Q: What does DFT-r2SCAN give for a neutral Ru-on-Zn antisite in RuZnSn4 (I4/mcm) (24-atom cell)?
A: The density of states N(E) averaged over approximately E$_{F}$ ± 0.4 eV is 0.299 states/eV per atom.